First-principles data

According to r2SCAN, Y2AsTe [P63/mmc] has a width of the hyperbolic energy window of 0.60 eV, a chroma in the L*a*b* color space of 4, a lightness index L* of 63, a colour coordinate a* of 1, a b* (yellowness/blueness) of 4 and a lowest principal plasma energy of 1.30 eV. At the r2SCAN+rVV10 level, Li2Bi [Cmcm] shows a width of the hyperbolic energy window of 2.18 eV, a chroma in the L*a*b* color space of 13, a lightness index L* of 75, a colour coordinate a* of -1, a b* (yellowness/blueness) of 13 and a lowest principal plasma energy of 0.46 eV.